First-principles data

Compound	Space group	System	Method	Isotropic ¹³C hyperfine coupling a [MHz]	Axial ¹³C hyperfine coupling b (A∥ = a + 2b) [MHz]	Net spin on the atom (in its Voronoi cell) [electrons]
C	Fd-3m	Be on C's site next to Mg on C's site, charge 0, spin 1, about C3v symmetry, nucleus: C with 4 C at 1.53 to 1.55 Å, 2.38 Å from the atom with the most spin, mean of 3 alike	DD-PBE0 on HSE06 geometries	11.0	2.14	0.030